Calculated properties

With r2SCAN meta-GGA, we obtain for one impact of a neutral 25 eV Ar atom on Si(111) bearing one H on each top Si atom, 5.2 per nm² of these then exchanged for Cl (perpendicular incidence, path 1.16 Å from Cl lying 2.0 Å above the top and 1.16 Å from Si lying 0.1 Å below the top, slab temperature 0 K) (remark: not checked against measurements; one trajectory, not a mean) a reaction energy for initial slab + free projectile → relaxed slab + outgoing species at rest of 4.10 eV.